First-principles data

Formula, Case, Theory, Remark, NQCC C_Q for ¹⁷O [MHz], Asymmetry η_Q of the quadrupole coupling tensor
a-InGaZnO4, "O atom (bonded to 1 Ga and 3 Zn; 3.77 Å from the defect) at interstitial H (charge -1; as H on metal; nearest metals In at 1.8 Å, Zn at 2.0 Å, In at 2.2 Å, In at 2.7 Å and Zn at 2.8 Å)", DFT-r2SCAN, such values missed their lab check; a learned potential made the glass; usually not the lowest form at this charge, -1.53, 0.86